DFT results

sapphire (Al2O3), Bi on Al's site, neutral, 1e20 defects/cm³, averaged over directions / PBEsol (partly with r2SCAN force constants) + T-matrix and Boltzmann transport (remark: the same calculation in r2SCAN missed its lab check; may not be converged in the phonon mesh) / lattice contribution to the thermal conductivity at 200 K 33.3 W/m-K / lattice contribution to the thermal conductivity at 400 K 17.9 W/m-K / lattice contribution to the thermal conductivity at 600 K 12.7 W/m-K
3C-CSi, Mg_C defect, q = +4, Mg relaxed off-site to a vacancy–interstitial-like geometry, no electron–phonon scattering, defect density 1e20 cm⁻³ / PBEsol (partly with r2SCAN force constants) + T-matrix and Boltzmann transport (remark: the same calculation in r2SCAN missed its lab check on dopants that give free carriers; the defect's scattering is probably a little low; may not be converged in the phonon mesh; from a small supercell, whose images affect the defect strongly) / lattice contribution to the thermal conductivity at 200 K 223 W/m-K / lattice contribution to the thermal conductivity at 400 K 132 W/m-K / lattice contribution to the thermal conductivity at 600 K 96.8 W/m-K
diamond (C), vanadium at a substitutional site, q = -1, S = 2/2, without phonon–carrier scattering, n_def = 1×10²⁰ cm⁻³ / HSE06 (partly with r2SCAN force constants) + T-matrix and Boltzmann transport (remark: the same calculation in r2SCAN missed its lab check on dopants that give free carriers; leaves out scattering by the defect's spin or reorientation; from a small supercell, whose images affect the defect strongly) / lattice contribution to the thermal conductivity at 200 K 1010 W/m-K / lattice contribution to the thermal conductivity at 400 K 514 W/m-K / lattice contribution to the thermal conductivity at 600 K 445 W/m-K
BN [F-43m, No. 216], boron-site zinc, charge state +1, 2 unpaired electrons, free-carrier scattering neglected, defect concentration 1 × 10²⁰ cm⁻³ / HSE06 (partly with r2SCAN force constants) + T-matrix and Boltzmann transport (remark: the same calculation in r2SCAN missed its lab check on dopants that give free carriers; the defect's scattering is probably a little low; leaves out scattering by the defect's spin or reorientation; rough, as its spin state depends on the k-points) / lattice contribution to the thermal conductivity at 200 K 479 W/m-K / lattice contribution to the thermal conductivity at 400 K 295 W/m-K / lattice contribution to the thermal conductivity at 600 K 257 W/m-K